Crystal & Space group & experiment & Method & Formation energy from the elements [eV atom⁻¹] \\
\hline
TiN & - & formation enthalpy -80.5 kcal/mol, or -1.75 eV/atom (face-centred cubic) & r2SCANh & -1.93 \\
spinel ZnFe2O4 & Fd-3m & formation enthalpy -281.7 kcal/mol (298 K) & HSEsol & -1.74 \\
C40 VSi2 & P6422 & formation enthalpy -30 kcal/mol (298 K) & r2SCAN0 & -0.53 \\
ErAu & Pm-3m & - & PBE0 & -0.88 \\
PaOBr & P2/m, #10 & - & r2SCAN+rVV10 & -2.66 \\
VOIBr2 & P-1 & - & r2SCAN+rVV10 & -1.21 \\
inverse spinel CuFe2O4 & Imma & CuFe2O4 (phase not stated): formation enthalpy -230.69 kcal/mol (single crystal, 298 K) & r2SCAN+U & -1.42 \\
InCs$_{6}$S$_{4}$ & P6$_{3}$mc, #186 & - & r2SCAN+rVV10 & -1.23 \\